| crystal | space group | case | theory | remark | result |
|---|---|---|---|---|---|
| hexagonal C40 TiSi₂ | - | - | DFT-LDA | - | density of states within about 0.2 eV of the Fermi level 0.432 states/eV per atom |
| LaPtPdIn | - | (101̄0) slab, thickness ≈ 8 Å | HSE06 hybrid DFT | - | work function 3.42 eV |
| monoclinic Ti₄CuSi₄ | No. 12 | - | MACE-MPA-0 (machine-learned potential) | - | volume 14.4 Å³ per atom |
| Hf6FeCo2N6 | Fmmm | - | r2SCAN meta-GGA | - | density 12.74 g/cm³; mean distance to the nearest neighbour 2.067 Å; lattice constant a 4.424 Å; lattice constant b 11.79 Å; lattice constant c 13.27 Å; mean distance from Co to its 2 nearest neighbours 1.956 Å |
| trigonal InAl₅P₂As₄ | No. 156 | neutral aluminum-on-indium antisite defect (Al_In), pure-element reservoirs, 48-atom supercell | r2SCAN meta-GGA | - | formation energy -0.80 eV |
| cubic Ir₂Si | No. 225 | - | mBEEF | - | density of states within about 0.2 eV of the Fermi level 0.828 states/eV per atom; mean Fermi velocity 6.521 10⁵ m/s |
| monoclinic Sc₄SnGeS₂ | No. 10 | - | HSE06 hybrid DFT | - | computed band gap 0.00 eV |
| Sr2Ir4SnSb3 | C222 | Ge substituting for Sb (5-fold site), 1 in 9 | r2SCAN meta-GGA | - | density of states within about 0.4 eV of the Fermi level 0.505 states/eV per atom |
| tetragonal Nb₃B₂ | No. 127 | (101) surface plane, 5.8 Å slab | DFT (PBEsol) | - | surface energy 3.63 J/m² |
| hexagonal Mg₂CuAl | No. 194 | - | r2SCAN meta-GGA | - | volume 17.3 Å³ per atom |
| monoclinic Bi₃AsS₃ | No. 11 | neutral bismuth-on-sulfur antisite defect (Bi_S) (site 2 of 3), 28-site supercell | HSE06 hybrid DFT | - | computed widest gap near the Fermi level 0.463 eV; computed gap between filled and empty levels 0.000 eV |
| tetragonal Co₂B | No. 139 | - | DFT (PBEsol) | - | longitudinal speed of sound in a polycrystal 6.682 km/s; transverse speed of sound in a polycrystal 2.862 km/s; elastic Debye temperature 460.8 K |
| Ta2Ti3C5 | Immm | (001) surface, 7.7 Å film | r2SCAN+D3(BJ)-ATM | - | density of states within about 0.2 eV of the Fermi level 0.333 states/eV per atom |
| cubic NpTe | No. 225 | (110) surface plane, 10.8 Å slab | r2SCAN meta-GGA | doubtful | density of states within about 0.2 eV of the Fermi level 0.783 states/eV per atom |
| monoclinic InGaAl₆As₆BiSb | No. 8 | - | r2SCAN meta-GGA | doubtful: the gap is so narrow that the bands may be inverted | hole mass (harmonic mean over directions) 0.196 m_e |
| monoclinic In₅Al₃P₃As₅ | No. 6 | neutral arsenic-on-phosphorus antisite defect (As_P) (next to 3 Al and 1 In), pure-element reservoirs, 32-atom supercell | r2SCAN meta-GGA | - | formation energy 0.04 eV |
| L12 Pt₃Sn | No. 221 | substitutional ruthenium on the tin site (Ru_Sn), 1 out of 8 | HISS | - | density of states within about 0.4 eV of the Fermi level 0.254 states/eV per atom; spin polarisation near the Fermi level -36.36 %; largest spin moment on one atom 3.289 μB |
| monoclinic CoCu₂Al | No. 12 | (010) surface plane, 8.1 Å slab | r2SCAN meta-GGA | - | surface energy 1.98 J/m² |
| Na5H4F | C2/m | - | DFT-LDA | doubtful: it includes the strain energy of another functional's geometry | formation energy -0.81 eV per atom |
| YLuF6 | Fm-3m | neutral Y interstitial, 32-atom cell | DFT (PBEsol) | - | largest shift of a host atom 0.677 Å |
| SrCo2Al9 | P6/mmm | Fe substituting for Co, 1 in 4 | r2SCAN meta-GGA | - | density of states within about 0.4 eV of the Fermi level 0.263 states/eV per atom |
| rhombohedral Sc₂BiS | No. 166 | - | r2SCAN meta-GGA | - | density of states within about 0.4 eV of the Fermi level 0.492 states/eV per atom |
| monoclinic Sn₃Ge₅Se₅Te₃ | No. 6 | neutral tin monovacancy (V_Sn) (next to 2 Se and 1 Te), pure-element reservoirs, 32-atom supercell | OFR2 | doubtful: it includes the strain energy of another functional's geometry | formation energy 1.67 eV |
| tetragonal Ca₅Ge₃ | No. 140 | neutral calcium monovacancy (V_Ca) (5-fold site), 32-atom cell, Ge-rich growth conditions | r2SCAN meta-GGA | - | formation energy 1.53 eV |
| triclinic TiTa₄Mo | No. 2 | - | r2SCAN meta-GGA | - | lattice constant a 4.621 Å; lattice constant b 5.401 Å; lattice constant c 5.428 Å; density 13.79 g/cm³; mean distance to the nearest neighbour 2.753 Å; mean distance from Ti to its 8 nearest neighbours 2.850 Å |
| triclinic C₁₄N₂H₆SeS | No. 1 | - | vdW-DF3-opt2 | - | electron effective mass 0.46 electron masses |
| tetragonal CoAu₂Zn₅ | No. 139 | (100) surface plane, 7.9 Å slab | DFT (PBEsol) | - | density of states within about 0.2 eV of the Fermi level 0.369 states/eV per atom |
| monoclinic Na₂Te₃Mo₃O₁₆ | No. 5 | neutral oxygen monovacancy (V_O) (site 6 of 8), 24-site supercell | r2SCAN meta-GGA | - | net spin moment of the cell 0.000 μB |
| BaSrPbV2O8 | R3m | - | WC | doubtful | hole mass (harmonic mean over directions) 2.529 m_e |
| orthorhombic LaAl | No. 63 | substitutional tin on the aluminum site (Sn_Al) (10-fold site), 1 out of 16 | r2SCAN+SOC | doubtful: it includes the strain energy of another functional's geometry | substitution energy -0.55 eV |
| cubic CuAuSn | No. 216 | (110) surface plane, 4.3 Å slab | TM | doubtful | density of states within about 0.2 eV of the Fermi level 0.734 states/eV per atom |
| orthorhombic IrGaGe₂ | No. 63 | (010) surface plane, 12.8 Å slab | r2SCAN meta-GGA | - | computed band gap 0.00 eV |